Compound; Symmetry; Case; Functional; Remark; Result
gallium arsenide; F-43m; V_As at the Ga core of the 30° Shockley partial dislocation, Burgers vector 1/6⟨112⟩, line along ⟨110⟩, glide plane (111), core structure: glide set, with its core atoms paired along the line, one defect per 16.0 Å of line; r2SCAN meta-GGA; not checked against measurements; "Fermi level above the bulk VBM at which the defect in the bulk changes between charge states +1 and -1 0.57 eV; Fermi level above the bulk VBM at which the defect in the bulk changes between charge states -1 and -3 0.81 eV"
aluminum nitride; P63mc; Mg_Al at a c-type screw threading dislocation, [0001] Burgers vector, [0001] line, energetically preferred core among those found, defect–defect distance along the line 10.0 Å; r2SCAN meta-GGA; not checked against measurements; "charge transition level ε(0/-1) at the dislocation core, relative to the bulk VBM 1.63 eV; Fermi level above the bulk VBM at which the defect in the bulk changes between charge states 0 and -1 0.30 eV"
gallium nitride; P63mc; F interstitial at the c-type screw TD, [0001] Burgers vector, [0001] line, energetically preferred core among those found, defect–defect distance along the line 10.4 Å; r2SCAN meta-GGA; not checked against measurements; "charge transition level ε(+1/-1) at the dislocation core, relative to the bulk VBM 1.66 eV; Fermi level above the bulk VBM at which the defect in the bulk changes between charge states +3 and +2 0.02 eV; Fermi level above the bulk VBM at which the defect in the bulk changes between charge states +2 and -1 0.34 eV"
silicon carbide; P63mc; Si_i at the Si-terminated core of the 30° Shockley partial of a basal-plane dislocation, 4H polytype, Burgers vector 1/3⟨1-100⟩, line along ⟨11-20⟩, glide plane (0001), core structure: glide set, with its core atoms paired along the line, one defect per 12.3 Å of line; r2SCAN meta-GGA; not checked against measurements; "charge transition level ε(+2/+1) at the dislocation core, relative to the bulk VBM 1.06 eV; charge transition level ε(+1/0) at the dislocation core, relative to the bulk VBM 1.23 eV; Fermi level above the bulk VBM at which the defect in the bulk changes between charge states +3 and +2 0.53 eV; Fermi level above the bulk VBM at which the defect in the bulk changes between charge states +2 and 0 1.80 eV"
Si; Fd-3m; interstitial N at the perfect screw dislocation, Burgers vector 1/2⟨110⟩, line along ⟨110⟩, core structure: glide set, reconstructed with a double period, one defect per 15.4 Å of line; r2SCAN meta-GGA; not checked against measurements; "charge transition level ε(0/-1) at the dislocation core, relative to the bulk VBM 0.51 eV; Fermi level above the bulk VBM at which the defect in the bulk changes between charge states +1 and 0 0.24 eV; Fermi level above the bulk VBM at which the defect in the bulk changes between charge states 0 and -1 0.57 eV"
InP; F-43m; Si on In's site at the P core of the 90° Shockley partial, Burgers vector 1/6⟨112⟩, line along ⟨110⟩, glide plane (111), core structure: glide set, with the double-period reconstruction, one defect per 16.7 Å of line; r2SCAN meta-GGA; "not checked against measurements; includes the potential of a charged line, which depends on the cell"; charge transition level ε(+1/-1) at the dislocation core, relative to the bulk VBM 0.75 eV
carbon; Fd-3m; V_C at an undissociated 60° perfect dislocation, Burgers vector 1/2⟨110⟩, line along ⟨110⟩, glide plane (111), core structure: glide set, with a 5/7 ring and its core atoms paired along the line, one defect per 10.1 Å of line; r2SCAN meta-GGA; not checked against measurements; "charge transition level ε(0/-1) at the dislocation core, relative to the bulk VBM 2.88 eV; Fermi level above the bulk VBM at which the defect in the bulk changes between charge states +1 and 0 0.39 eV; Fermi level above the bulk VBM at which the defect in the bulk changes between charge states 0 and -1 1.81 eV; Fermi level above the bulk VBM at which the defect in the bulk changes between charge states -1 and -2 4.19 eV"
germanium; Fd-3m; substitutional Ni on the Ge site at the 90° Shockley partial dislocation, Burgers vector 1/6⟨112⟩, line along ⟨110⟩, glide plane (111), core structure: glide set, with the double-period reconstruction, one defect per 16.1 Å of line; r2SCAN meta-GGA; not checked against measurements; "charge transition level ε(-1/-2) at the dislocation core, relative to the bulk VBM 0.15 eV; Fermi level above the bulk VBM at which the defect in the bulk changes between charge states 0 and -1 0.09 eV"
gallium phosphide; F-43m; Mn_Ga substitutional defect at a 30° Shockley partial with P core, Burgers vector 1/6⟨112⟩, line along ⟨110⟩, glide plane (111), core structure: glide set, with its core atoms paired along the line, one defect per 15.4 Å of line; r2SCAN meta-GGA; not checked against measurements; "Fermi level above the bulk VBM at which the defect in the bulk changes between charge states +1 and 0 0.01 eV; Fermi level above the bulk VBM at which the defect in the bulk changes between charge states 0 and -1 0.26 eV"